DFT results

Pb4Se2TeS [Cm] by GFN1-xTB (tight binding) => mean atomic volume 26.2 Å3/atom
Ca4H3F5 [P-43m] by GGA-PBEsol => directional harmonic mean hole mass ⟨1/m_h*⟩⁻¹ 2.144 m_e, polycrystalline shear modulus in the Voigt-Reuss-Hill approximation 38.99 GPa, E_Hill 98.75 GPa, highest Γ-point phonon frequency of the simulation cell 965.9 cm^-1, E_mix (ref. CaF2 and CaH2, both Fm-3m) 6.099 meV atom⁻¹, Voigt-Reuss-Hill Poisson ratio ν_VRH 0.266